DFT results

1. ReSeTe, neutral Se monovacancy (site 1 of 2) in a sheet, 36-atom supercell, elemental reference states: PBEsol ΔE_f 3.5 eV
2. TiVSi₄ (C2/m), neutral Ti monovacancy, 36-atom supercell, elemental reference states: r2SCAN ΔE_f 2.2 eV
3. KLaGeSe₄ (P2₁), neutral La monovacancy, 28-atom supercell, elemental reference states: vdW-DF-C09 (remark: doubtful: it includes the strain energy of another functional's geometry) ΔE_f 7.7 eV
4. Na₂PbMnBr₆ (R3), neutral Pb antisite on the Br site (site 2 of 2), 30-atom supercell, elemental reference states: vdW-DF2 (remark: doubtful: it includes the strain energy of another functional's geometry) ΔE_f 4.1 eV
5. V₃Ru (Fm3̄m), neutral Ru monovacancy, in the ruthenium-rich limit, using a cell of 32 atoms: LDA (remark: doubtful: it includes the strain energy of another functional's geometry) ΔE_f 4.8 eV
6. Ni₃CuAl₄ (Im3̄m), neutral Al antisite on the Cu site, 32-atom supercell, elemental reference states: HSE06 (remark: doubtful: it includes the strain energy of another functional's geometry) ΔE_f 1.0 eV
7. La₃IrNi₂Sn₃ (P31m), neutral Ir antisite on the La site, 27-atom supercell, elemental reference states: r2SCAN ΔE_f 3.5 eV
8. Cs₂ZrCl₄Br₂ (C2/m), neutral Br monovacancy, 36-atom supercell, elemental reference states: r2SCAN+rVV10 ΔE_f 3.8 eV
9. PdNb₂S₆ (C2/m), neutral H at an interstitial site, 27-atom supercell, elemental reference states: rev-vdW-DF2 (remark: doubtful: it includes the strain energy of another functional's geometry) ΔE_f 0.0 eV
10. BaBAsO5 (P3121), neutral O vacancy (next to 1 As), 24-atom cell, from the pure elements: PBEsol ΔE_f 2.0 eV
11. Ag₅Zn₂Ga₄ (P1̄), neutral Ag monovacancy (site 3 of 3), 33-atom supercell, elemental reference states: PBEsol ΔE_f 0.7 eV
12. AuSnBi (F4̄3m), neutral Bi antisite on the Au site, 24-atom supercell, elemental reference states: PBEsol (remark: doubtful) ΔE_f 1.1 eV
13. Zr₃InN (Cmcm), neutral In monovacancy, 30-atom supercell, elemental reference states: r2SCAN ΔE_f 3.0 eV
14. Ti4V2C3N3 (P4mm), neutral Ti vacancy (site 2 of 4), 48-atom cell, from the pure elements: MACE-MPA-0 (machine-learned potential) ΔE_f 6.6 eV
15. ordered CaSe₀.₈Te₀.₂ (I4/m), neutral Ca monovacancy (next to 4 Se and 2 Te), 30-atom supercell, elemental reference states: PET-OMat-S (machine-learned potential) ΔE_f 5.6 eV
16. ScCoTiSi₂ (C2/m), neutral Sc antisite on the Ti site, 30-atom supercell, elemental reference states: LDA (remark: doubtful: it includes the strain energy of another functional's geometry) ΔE_f -0.4 eV
17. In8P5Sb3 (Pm), neutral O interstitial, 32-atom cell, from the pure elements: r2SCAN ΔE_f -1.8 eV
18. Sc₅Ga₂Si (Fmmm), neutral Ga self-interstitial, 32-atom supercell, elemental reference states: PBEsol (remark: doubtful: it relaxed to a cell whose proportions differ from the given one's by over 8%) ΔE_f 0.8 eV
19. ThCdNAs (R3̄m), neutral Cd antisite on the Th site, 32-atom supercell, elemental reference states: r2SCAN ΔE_f 7.5 eV
20. ordered Cd₀.₆₂₅Hg₀.₂₅Zn₀.₁₂₅S (P1), neutral Hg antisite on the Cd site (site 3 of 5), 32-atom supercell, elemental reference states: r2SCAN+rVV10 (remark: doubtful: it includes the strain energy of another functional's geometry) ΔE_f 1.2 eV
21. MgCd₂Zn₃S₆ (Cm), neutral F at an interstitial site, 36-atom supercell, elemental reference states: PBEsol ΔE_f -2.0 eV
22. SrAu₂Ga₂ (P4/nmm), neutral Au monovacancy (4-fold site), 30-atom supercell, elemental reference states: PBEsol ΔE_f 1.2 eV
23. YScInAl (F4̄3m), neutral Sc monovacancy, 32-atom supercell, elemental reference states: PBEsol ΔE_f 1.7 eV
24. Au₅AgSb (P4/mmm), neutral Au monovacancy (10-fold site), 28-atom supercell, elemental reference states: HSE06 (remark: doubtful: it includes the strain energy of another functional's geometry) ΔE_f 0.4 eV